With r²SCAN+rVV10, we obtain for Ca(OH)Cl [P63mc] a net magnetization of 0.00 Bohr magnetons per atom.